{"compound": "CuV2O6", "space_group": "#2", "method": "HSE06", "free path beyond which half of the heat is carried at 300 K by the Boltzmann equation in HSE06 [nm]": 4.1, "share of the heat-carrying phonons' scattering that is by four-phonon collisions at 300 K by the Boltzmann equation in HSE06 [%]": 22.0}
{"compound": "EuRuB4", "space_group": "#55", "method": "r²SCAN", "net moment [μB per atom]": 1.04}